Simulation summary

The (110) facet of Al2RhOs (Fm-3m, no. 225) (t_film = 12.7 Å) was studied in PBEsol, where its surface energy σ equals 2.61 J m-2. The (100) facet of FeTiB2 (Pmn2_1, no. 31) (t_film = 7.5 Å) was studied in r²SCAN (remark: not the ground state; doubtful: it includes the strain energy of another functional's geometry), where its surface energy σ equals 3.37 J m-2. Within PBEsol, the (001) facet of B20 FeSi (t_film = 11.1 Å) (remark: doubtful) is found to have a surface energy σ of 2.75 J m-2. The (100) surface of Zr4PtZn (C2/m) (21.4 Å film) was studied in PBE (remark: doubtful: it includes the strain energy of another functional's geometry), where its surface energy σ equals 2.24 J m-2. Within MACE-MPA-0 (machine-learned potential), the (001) facet of Sn (Cmce, no. 64) (t_film = 12.9 Å) is found to have a surface energy σ of 0.30 J m-2. In the lab, Sn (I41/amd) shows a mean surface energy of 0.68 J/m² (at the melting point). Within PET-OMAD-S (machine-learned potential), the (100) facet of WP2 (C2/m, no. 12) (t_film = 3.7 Å) is found to have a surface energy σ of 1.71 J m-2. Within PBE, the (001) facet of B20 NiSi (t_film = 4.5 Å) is found to have a surface energy σ of 0.94 J m-2. The (11-20) facet of Sn2GeSeTe2 (P3m1, no. 156) (t_film = 4.3 Å) was studied in PET-OMAD-S (machine-learned potential), where its surface energy σ equals 0.25 J m-2. Within r²SCAN+rVV10, the (11-20) facet of WTiC2 (R-3m, no. 166) (t_film = 9.1 Å) (remark: doubtful: it includes the strain energy of another functional's geometry) is found to have a surface energy σ of 3.47 J m-2. The (11-20) facet of CuMn (R-3m, no. 166) (t_film = 5.1 Å) was studied in PBE (remark: not the ground state), where its surface energy σ equals 1.53 J m-2. The (110) facet of cubic CdF2 (t_film = 9.5 Å) was studied in PBEsol, where its surface energy σ equals 0.59 J m-2. The (001) facet of reidite (ZrSiO4) (I4_1/a, no. 88) (t_film = 8.0 Å) was studied in SevenNet-0 (machine-learned potential), where its surface energy σ equals 0.82 J m-2. Within optB88-vdW, the (010) facet of GeSi2N4 (P2_1/m, no. 11) (t_film = 7.4 Å) (remark: doubtful: it includes the strain energy of another functional's geometry) is found to have a surface energy σ of 2.69 J m-2. Within RPBE+D3(BJ), the (111) facet of vacancy-ordered double perovskite PbCs2Cl6 (Fm-3m, no. 225) (t_film = 18.8 Å) (remark: doubtful: it includes the strain energy of another functional's geometry) is found to have a surface energy σ of 0.21 J m-2. Within PBE+D3(BJ), the (11-20) facet of ZnCuSe2 (R3m, no. 160) (t_film = 5.8 Å) (remark: doubtful: it includes the strain energy of another functional's geometry) is found to have a surface energy σ of 0.71 J m-2. Within MACE-MPA-0+D3(BJ) (machine-learned potential), the (100) facet of Mg2Ge3O8 (C2/m, no. 12) (t_film = 9.7 Å) is found to have a surface energy σ of 1.22 J m-2. Within PBEsol, the (100) facet of Ti5ZrN6 (C2/m, no. 12) (t_film = 12.8 Å) is found to have a surface energy σ of 1.74 J m-2. The (010) facet of NiZrSi2 (Pmn2_1, no. 31) (t_film = 17.2 Å) was studied in LDA, where its surface energy σ equals 2.54 J m-2. The (001) facet of WNiO4 (P2/c, no. 13) (t_film = 9.9 Å) was studied in PBE+U (remark: doubtful: it includes the strain energy of another functional's geometry), where its surface energy σ equals 1.16 J m-2. Within MACE-MPA-0 (machine-learned potential), the (110) surface of Pt2Mo-type VNi2 (Immm) (10.2 Å film) is found to have a surface energy σ of 2.27 J m-2. The (010) surface of HfO2 (Pca21) (10.0 Å film) was studied in r²SCAN, where its surface energy σ equals 2.15 J m-2. Within MACE-MPA-0 (machine-learned potential), the (010) facet of ZrHfO4 (Cmmm, no. 65) (t_film = 13.8 Å) is found to have a surface energy σ of 0.77 J m-2. The (001) facet of rock-salt LaTe (t_film = 6.4 Å) was studied in PBEsol, where its surface energy σ equals 0.42 J m-2. The (100) facet of Ga3In2As5 (C2, no. 5) (t_film = 18.5 Å) was studied in PBEsol, where its surface energy σ equals 0.83 J m-2. The (11-20) facet of CdAu (R-3m, no. 166) (t_film = 9.0 Å) was studied in PBEsol, where its surface energy σ equals 0.85 J m-2. The (10-10) facet of wurtzite ZnS (P6_3mc, no. 186) (t_film = 9.8 Å) was studied in Stillinger-Weber (force field), where its surface energy σ equals 1.03 J m-2. The (10-10) facet of PbMgNa2 (P6_3/mmc, no. 194) (t_film = 4.5 Å) was studied in SevenNet-l3i5+D3(BJ) (machine-learned potential), where its surface energy σ equals 0.54 J m-2. Within PBE, the (110) facet of tetragonal LaC2 (I4/mmm, no. 139) (t_film = 16.8 Å) is found to have a surface energy σ of 0.55 J m-2. Within LDA, the (11-20) facet of NbNaO3 (R3c, no. 161) (t_film = 5.4 Å) is found to have a surface energy σ of 0.97 J m-2. The (100) surface of Ga2NP (Pmn21) (7.0 Å film) was studied in LDA (remark: doubtful: it includes the strain energy of another functional's geometry), where its surface energy σ equals 0.70 J m-2. Within PBE, the (0001) facet of Fe2O3 (R-3c, no. 167) (t_film = 8.9 Å) (remark: doubtful) is found to have a surface energy σ of 0.93 J m-2. As measured, Fe2O3 (haematite, R-3c) has a mean surface energy of 1.357 J/m² (surface free energy in vacuo). Within PET-MAD-S 1.6 (machine-learned potential), the (11-20) facet of ZnCdSSe (R3m, no. 160) (t_film = 4.1 Å) is found to have a surface energy σ of 0.36 J m-2.